hexagonal Ta-Zr compound TaZr2 (P6/mmm, no. 191) by PBEsol => volume 20.2 Å³/atom